Calculated properties

Task: estimate the transition-state theory on rev-vdW-DF2 on r2SCAN+rVV10 geometries result for a defect-free freestanding 1H-MoSe2 monolayer with one He atom on it (remark: not checked against measurements; rough, by a factor of ten or more; no tunnelling).
Answer: base-10 logarithm of the membrane-crossing rate per opening in s⁻¹ from the gas phase at 1 bar and 25 °C -71.0 and base-10 logarithm of the membrane-crossing rate per opening in s⁻¹ from the gas phase at 1 bar and 400 °C -27.7

Q: What does transition-state theory on rev-vdW-DF2 on r2SCAN+rVV10 geometries give for one Ar atom on free-standing monolayer 1H-WS2 with a vacancy of one W and three of its S neighbours (cut from the upper face) (remark: not checked against measurements; the defect has reconstructed, with an atom moved to another site; rough, by a factor of ten or more; no tunnelling)?
A: The base-10 logarithm of the membrane-crossing rate per opening in s⁻¹ from the gas phase at 1 bar and 25 °C is -60.0 and the base-10 logarithm of the membrane-crossing rate per opening in s⁻¹ from the gas phase at 1 bar and 400 °C is -23.2.